{"compound": "Hf2PdCu3Al2", "space_group": "#156", "method": "r²SCAN", "elastic constant (C11) [GPa]": 254, "elastic constant (C12) [GPa]": 103, "elastic constant (C13) [GPa]": 90.0, "elastic constant (C33) [GPa]": 275, "elastic constant (C44) [GPa]": 72.8, "elastic constant (C14) [GPa]": -5.0}
{"compound": "PdTeO4", "space_group": "#60", "method": "r²SCAN", "hole mass (along c) [m_e]": 2.2, "hole mass (along a) [m_e]": 2.5, "hole mass (along b) [m_e]": 4.4}
{"compound": "Th4P3S", "space_group": "#166", "method": "r²SCAN", "volume [Å³ per atom]": 24.8}
{"compound": "Hf7SiO16", "space_group": "#1", "method": "r²SCAN", "formation energy [eV per atom]": -3.62}
{"compound": "V3(PO4)4", "space_group": "#14", "method": "r2SCAN+U", "elastic constant (C44) [GPa]": 43.9, "elastic constant (C55) [GPa]": 31.2, "elastic constant (C66) [GPa]": 48.0, "elastic constant (C15) [GPa]": 16.2, "elastic constant (C25) [GPa]": -7.9, "elastic constant (C35) [GPa]": 6.4}
{"compound": "BaScMgSn2", "space_group": "#119", "method": "r²SCAN", "permittivity at 633 nm (ε1)": 7.0, "permittivity at 633 nm (ε2)": 16}
{"compound": "CuAlW2O8", "space_group": "P2/c", "method": "r²SCAN", "cohesive energy with spin-orbit coupling [eV/atom]": 6.04}
{"compound": "MoNiPt2", "space_group": "Pmmn", "method": "r²SCAN", "nearest neighbours (Mo–Pt) [Å]": 2.64, "nearest neighbours (Ni–Pt) [Å]": 2.64}